Calculations on the band of the C-H stretch of CH bonded to two C and Ir (the lower in wavenumber of 2 such; one mode per cell) at the reacting site before the step C5H5* + H* → CpH (earlier: CpH dissociates at a bond to H) on bare Ir(111) (1.0 nm² cell) with GGA-PBEsol yield a mean length of the stretching bonds of 1.099 Å. Calculations on the C(Si)–Fe(i) pair in silicon (M_tot = 3 μ_B at q = +1, M_tot = 2 μ_B at q = 0, metastable state at q = 0) with r²SCAN (remark: the pair isn't bound at some charges; such values missed their lab check) yield a relaxation energy (charge +1, from the geometry of charge 0) of 0.11 eV, a Huang Rhys factor (charge +1, from the geometry of charge 0) of 5.1, an effective phonon energy (charge +1, along the +1/0 configuration coordinate) of 22 meV, a relaxation energy (charge 0, from the geometry of charge +1) of 0.09 eV, a Huang Rhys factor (charge 0, from the geometry of charge +1) of 4.2 and an effective phonon energy (charge 0, along the +1/0 configuration coordinate) of 22 meV. With LAK with a full core hole on r2SCAN geometries, we obtain for an O atom (neighbours Ga at 1.84 Å (which has 5 O), Zn at 1.95 Å (4 O), Zn at 1.98 Å (4 O), Zn at 2.28 Å (4 O)) in low-density amorphous InGaZnO4 (5.53 g/cm³) (1 eV broadening applied, energies calibrated with the experimental ZnO peak, for defect-free quenched realization 5 after reorganising to a lower-energy structure) (remark: such values missed their lab check; a learned potential made the glass) an onset of the O K-edge absorption (where the cross-section reaches 0.25 Mb) of 532.41 eV, a centroid of the O K-edge absorption (over 528 to 548 eV) of 538.45 eV, a peak energy of the O K-edge absorption (1st of 2 peaks) of 535.2 eV and a peak energy of the O K-edge absorption (2nd of 2 peaks) of 538.1 eV. Calculations on the reaction Ni(CO)4* → Ni(CO)3* + CO* on Si-terminated NiSi2(111) precovered with 5.2 CH3 per nm² (1.15 nm² cell) with harmonic transition-state theory on RPBE//rev-vdW-DF2 (remark: may be too fast, as any rise to the separated fragments isn't counted; the reactant is unbound in this method, so this means little) yield a log10 of the forward rate constant in s⁻¹ (200 °C) of -5.2, a log10 of the forward rate constant in s⁻¹ (300 °C) of -2.5 and a log10 of the forward rate constant in s⁻¹ (400 °C) of -0.5.